Simulation summary

Task: estimate the r2SCAN+rVV10 result for glassy Nb2O5-Ta2O5 (molar ratio 65:35) (remark: a learned potential made the glass).
Answer: avg. CN of cations 5.49, average bond length 1.949 Å and energy of formation from the elements -2.90 eV atom⁻¹

Task: estimate the r2SCAN+rVV10 result for glassy Nb2O5-Ta2O5 (molar ratio 77:23) (remark: a learned potential made the glass).
Answer: avg. CN of cations 5.63, average bond length 1.953 Å and energy of formation from the elements -2.88 eV atom⁻¹